First-principles data

* AlMe2(OiPr) adsorbed on bare W(110), associative (non-dissociative) adsorption at 0.88 nm⁻²: vdW-DF2 (remark: at best metastable, as a reacted form is lower in r2SCAN+rVV10) shortest adsorbate–surface O–W distance 2.15 Å